DFT results

Q: What does r2SCAN meta-GGA give for Ba2GaHP4O14 (P-1, #2)?
A: The electron mass (at 13° from the normal to the ab plane) is 0.50 m_e, the electron mass (at 25° from a) is 0.53 m_e and the electron mass (at 6° from b) is 0.54 m_e.

Task: estimate the r2SCAN meta-GGA result for Sr2La2MgTi3O12 (P1, #1).
Answer: electron mass (at 18° from [110]) 0.61 m_e and electron mass (at 18° from [1−10]) 0.85 m_e

Q: What does r2SCAN+rVV10 give for KGaBr6 (P1, #1)?
A: The electron mass (at 23° from [101]) is 1.1 m_e, the electron mass (at 9° from the normal to the ac plane) is 13 m_e and the electron mass (at 5° from [10−1]) is 42 m_e.

Q: What does r2SCAN+U give for CdInCrO4 (Imma, #74)?
A: The electron mass (along b) is 0.30 m_e, the electron mass (along c) is 0.31 m_e and the electron mass (along a) is 0.34 m_e.

Q: What does r2SCAN meta-GGA give for Nb4O5 (P42/nmc, #137)?
A: The electron mass (in the ab plane) is 2.9 m_e and the electron mass (along c) is 2.5 m_e.

Task: estimate the r2SCAN+U result for Sr2MnTaO6 (C2/m, #12).
Answer: electron mass (along b) 0.70 m_e, electron mass (at 2° from [101]) 0.72 m_e and electron mass (at 2° from [10−1]) 5.1 m_e

Task: estimate the r2SCAN+U+rVV10 result for (NH4)2Fe3(P2O7)2·2H2O (P21/c, #14).
Answer: electron mass (at 9° from a) 35 m_e and electron mass (at 9° from the normal to the ab plane) 42 m_e

Task: estimate the r2SCAN+rVV10 result for C8H6O6Pb (P-1).
Answer: electron mass (at 21° from the normal to the bc plane) 2.6 m_e, electron mass (at 23° from [110]) 4.3 m_e and electron mass (at 4° from c) 8.6 m_e

Q: What does r2SCAN meta-GGA give for Hf3Ni4Sb4 (I-42m, #121)?
A: The electron mass (in the ab plane) is 1.2 m_e and the electron mass (along c) is 0.46 m_e.

Q: What does r2SCAN+rVV10 give for Rb2PbUSe4 (P2/m, #10)?
A: The electron mass (along b) is 2.8 m_e and the electron mass (along c) is 7.5 m_e.

Task: estimate the r2SCAN meta-GGA result for AgNiSbS3 (P212121, #19).
Answer: electron mass (along c) 1.2 m_e, electron mass (along a) 1.3 m_e and electron mass (along b) 1.6 m_e

Task: estimate the r2SCAN+rVV10 result for C7H14ClN10NdO6 (P-1, #2).
Answer: electron mass (at 9° from [10−1]) 8.5 m_e, electron mass (at 3° from [110]) 19 m_e and electron mass (at 15° from [01−1]) 33 m_e

Task: estimate the r2SCAN+rVV10 result for Cs3AcBi2Se6 (C2/m, #12).
Answer: electron mass (at 9° from a) 0.45 m_e, electron mass (along b) 0.59 m_e and electron mass (at 9° from the normal to the ab plane) 2.8 m_e

Task: estimate the r2SCAN+rVV10 result for Cs2MnPo2 (Ibam, #72).
Answer: electron mass (along c) 0.27 m_e, electron mass (along a) 0.29 m_e and electron mass (along b) 0.30 m_e

Task: estimate the r2SCAN meta-GGA result for Li5CoN2Br (P4/mmm, #123).
Answer: electron mass (in the ab plane) 2.0 m_e and electron mass (along c) 2.9 m_e

Task: estimate the r2SCAN meta-GGA result for Ca3O2(SO4) (Cmc21).
Answer: electron mass (along c) 0.48 m_e, electron mass (along a) 0.60 m_e and electron mass (along b) 0.60 m_e

Task: estimate the r2SCAN meta-GGA result for La2PdO4 (P4/ncc).
Answer: electron mass (in the ab plane) 1.5 m_e

Q: What does r2SCAN meta-GGA give for CaAg(SeO3)2 (C2/c)?
A: The electron mass (along b) is 4.3 m_e.

Q: What does r2SCAN meta-GGA give for BaRhNbO6 (C2, #5)?
A: The electron mass (along c) is 9.3 m_e.

Q: What does r2SCAN+U give for MnBO3 (P21/m, #11)?
A: The electron mass (along b) is 1.1 m_e, the electron mass (at 6° from c) is 1.3 m_e and the electron mass (at 6° from the normal to the bc plane) is 7.1 m_e.

Task: estimate the r2SCAN+U result for MgFeTi4O10 (Amm2, #38).
Answer: electron mass (along b) 1.3 m_e and electron mass (along a) 3.9 m_e

Q: What does r2SCAN+rVV10 give for C10H8Cl2I2N2Pt (C2/c, #15)?
A: The electron mass (at 16° from the normal to the ab plane) is 5.2 m_e, the electron mass (at 16° from a) is 11 m_e and the electron mass (along b) is 11 m_e.

Q: What does r2SCAN meta-GGA give for barium diuranate (I41/amd, #141)?
A: The electron mass (in the ab plane) is 10 m_e.

Task: estimate the r2SCAN+rVV10 result for Cs2CdI3Br (Immm, #71).
Answer: electron mass (along b) 0.36 m_e, electron mass (along a) 0.42 m_e and electron mass (along c) 0.92 m_e

Q: What does r2SCAN meta-GGA give for PbBiF7 (P21, #4)?
A: The electron mass (at 12° from the normal to the bc plane) is 0.76 m_e, the electron mass (along b) is 0.90 m_e and the electron mass (at 12° from c) is 2.0 m_e.

Task: estimate the r2SCAN+rVV10 result for Na2LiZnBr5 (Cmc21, #36).
Answer: electron mass (along a) 0.25 m_e, electron mass (along c) 0.35 m_e and electron mass (along b) 0.70 m_e

Q: What does r2SCAN+rVV10 give for AuInSe2 (P-1, #2)?
A: The electron mass (at 11° from the normal to the ab plane) is 0.20 m_e, the electron mass (at 19° from a) is 0.25 m_e and the electron mass (at 16° from b) is 0.47 m_e.

Task: estimate the r2SCAN+rVV10 result for NiIn2Se4 (P1, #1).
Answer: electron mass (at 13° from [11−1]) 0.87 m_e, electron mass (at 13° from [1−11]) 1.4 m_e and electron mass (at 13° from [011]) 3.2 m_e

Q: What does r2SCAN+rVV10 give for alpha-gallium germanium telluride?
A: The electron mass (in the ab plane) is 0.22 m_e and the electron mass (along c) is 0.24 m_e.

Q: What does r2SCAN meta-GGA give for Ca3AlN3 (Cmcm)?
A: The electron mass (along a) is 0.23 m_e, the electron mass (along b) is 0.28 m_e and the electron mass (along c) is 0.33 m_e.

Q: What does r2SCAN+rVV10 give for Gd2GeAt2 (P-3m1, #164)?
A: The electron mass (in the ab plane) is 0.27 m_e and the electron mass (along c) is 1.8 m_e.

Q: What does r2SCAN meta-GGA give for IrSn3S (C2/c, #15)?
A: The electron mass (along b) is 0.11 m_e, the electron mass (at 5° from [101]) is 0.31 m_e and the electron mass (at 5° from [10−1]) is 1.1 m_e.